| Formula | System | Functional | Remark | Initial-state O 1s binding-energy shift (relative to its element's mean in the defect-free film) [eV] | Initial-state O 1s binding-energy shift (relative to the same atom without the defect) [eV] |
|---|---|---|---|---|---|
| amorphous InGaZnO4 of low density (5.24 g/cm³) | O atom (bonded to 1 In, 1 Ga and 1 Zn; 2.53 Å from the defect) at an O vacancy (charge 0; the missing O was bonded to 2 Ga and 1 Zn; nearest metals Zn at 1.4 Å, Ga at 1.7 Å, Ga at 2.8 Å, Ga at 3.6 Å and In at 3.7 Å) | r2SCAN meta-GGA | not checked against measurements; a learned potential made the glass; with the core hole its sign may differ | 0.92 | 0.29 |
| amorphous In-Ga-Zn oxide (In:Ga:Zn = 2:1:1) | O atom (bonded to 1 In, 1 Ga and 1 Zn; 2.22 Å from the defect) at an O vacancy (charge +2; the missing O was bonded to 3 In and 1 Zn; nearest metals In at 2.1 Å, In at 2.4 Å, Zn at 2.5 Å, In at 2.8 Å and Zn at 3.1 Å) | r2SCAN meta-GGA | not checked against measurements; a learned potential made the glass; includes a lasting rearrangement of the glass; without the cell's charged background, about 0.2 eV higher per unit of positive charge; with the core hole its sign may differ | -0.17 | 0.10 |